Simulation summary

BaCd2O3 [P-3m1, trigonal] by PBEsol (remark: doubtful) → average electronic part of the relative permittivity 5.911, long-wavelength index of refraction (isotropic average) 2.431
In3Al2P3Sb2 [R3m, rhombohedral] by HSE06 → computed VBM–CBM gap 0.19 eV
K3TaSeTe3 [R3m, rhombohedral] by AM05 → electron effective mass m* 0.98 m_0
FeTeSe [Pmn21, orthorhombic] by LDA (remark: doubtful: it includes the strain energy of another functional's geometry) → formation energy from the elements -0.39 eV atom⁻¹
Ga2Al2PSb3 [R3m, rhombohedral] by PET-MAD-S 1.6 (machine-learned potential) → lowest ω_opt(Γ) (< 0 if imaginary) 43.49 cm-1
LaCo2Ag [P4/mmm] by MACE-MPA-0 (machine-learned potential) → C44 50.09 GPa, Poisson's ratio (Voigt–Reuss–Hill average) 0.323, polycrystalline longitudinal sound velocity 4.147 km/s, transverse elastic wave velocity in the polycrystal 2.122 km/s, Debye temperature from elastic constants 274.3 K
SrCa3S4 [P4/mmm, tetragonal], +0.75% strain applied along the [110] axis by r2SCAN (remark: without LO-TO splitting) → maximum zone-center phonon frequency (no LO-TO splitting) 293 cm-1
krypton [P63/mmc, hexagonal] by TPSS → computed direct band gap 7.809 eV [observed: Kr (solid, Fm-3m): band gap 11.61 eV]
Sc3Pt2Sn3 [P-62m, hexagonal] by GAM → average volume per atom 20.7 Å^3/atom
ZrCuIn [P63mc, hexagonal], cell parameters taken from ZrAuIn by HSE06 (remark: without LO-TO splitting) → maximum zone-center phonon frequency (no LO-TO splitting) 176 cm-1
Sr2Zn3 [Immm, orthorhombic] by r2SCAN → computed VBM–CBM gap 0.00 eV
dititanium nitride [P-3m1, trigonal], sheared by +1.2% between the [11-20] and [1-100] axes by HSE03 (remark: without LO-TO splitting) → maximum zone-center phonon frequency (no LO-TO splitting) 595 cm-1
V4SiSnC2 [P-6m2, hexagonal] by PBEsol → incompressibility 189 GPa
Sn7C [Pmm2, orthorhombic], ε = +1.5% along [001], all other strain components zero by MS2 → near-Fermi-level density of states (DOS, window half-width ≈ 0.2 eV) 0.192 states/eV per atom
tristrontium aluminate [I4/mmm, tetragonal], (001) plane strained biaxially by +1.6% by r2SCAN → computed VBM–CBM gap 2.61 eV [observed: unstrained Sr3Al2O6 (Pa-3): band gap 6.3 eV]
BiSbV2O8 [P2, monoclinic], (100) plane strained biaxially by +1.5% by r2SCAN → average volume per atom 16.6 Å^3/atom
delafossite LaCuO2 [R-3m], +3% uniaxial strain along [11-20] by MACE-MPA-0 (machine-learned potential) → energy relative to the unstrained structure 5.763 meV/atom, uniaxial stress σ (positive in tension) 3.330 GPa
PdNi2Ge4 [R-3m, rhombohedral], (0001) plane strained biaxially by +4.5% by HSE06 → computed VBM–CBM gap 0.00 eV
BaPbTi3O8 [Cm, monoclinic] by rSCAN (remark: doubtful: it includes the strain energy of another functional's geometry) → formation energy from the elements -3.08 eV atom⁻¹
RbKZn2F6 [Fm-3m, cubic] by PBEsol → electron effective mass m* 0.43 m_0
RbCdAsBr3Cl3 [P1, triclinic] by r2SCAN → arithmetic mean of the Voigt and Reuss shear moduli 5.68 GPa, VRH Young's modulus 15.13 GPa, Poisson's ratio (Voigt–Reuss–Hill average) 0.331, polycrystalline longitudinal sound velocity 2.572 km/s, transverse elastic wave velocity in the polycrystal 1.293 km/s
SrCa3Au2Sb2 [P-4m2, tetragonal] by r2SCAN → electron effective mass m* 0.25 m_0
MgTi4AlC2 [P-6m2] by SOGGA → formation energy from the elements -0.62 eV atom⁻¹
InAl2GaAs2Sb2 [Pm], -0.75% biaxial strain in the (010) plane by HISS+SOC → computed direct band gap 0.889 eV, energy relative to the unstrained structure 1.318 meV/atom, mean in-plane stress σ_∥ (positive = tensile) -1.052 GPa